Ta2CrFe [P42/mmc] was studied in WC, where its total magnetic moment per atom equals 0.1 Bohr magnetons per atom.